Calculated properties

We ran r2SCAN on Sn5Nb3Cs2I (P-6m2) and found that its current spin polarization (I_maj − I_min)/(I_maj + I_min) is 4 %, its smallest principal plasma frequency is 0.09 eV, its plasma frequency maximized over polarization directions is 3.91 eV, its resistivity–MFP product is 31.7 10⁻¹⁶ Ω m², its ρ_0λ along the optimal transport axis is 21.2 10⁻¹⁶ Ω m² and its rms Fermi velocity is 6.25 10⁵ m/s. We ran r2SCAN on GaZr3 (P6_3/mmc) and found that its current spin polarization (I_maj − I_min)/(I_maj + I_min) is 0.0 %, its smallest principal plasma frequency is 2.15 eV, its plasma frequency maximized over polarization directions is 3.37 eV, its resistivity–MFP product is 24.1 10⁻¹⁶ Ω m², its ρ_0λ along the optimal transport axis is 18.1 10⁻¹⁶ Ω m² and its resistivity scaling figure of merit ρ_0 × λ (worst axis) is 29.0 10⁻¹⁶ Ω m².